DFT results

F2 Ga2 Hf1 P4 Zr1 (space group Imm2, no. 44) | PET-MAD-S 1.6+D3(BJ) (machine-learned potential) (remark: doubtful: the cell and its end members may not have kept one structure) | ΔH_mix relative to GaHfP2F (P-6m2) and GaZrP2F (P-6m2) 0.371 meV per atom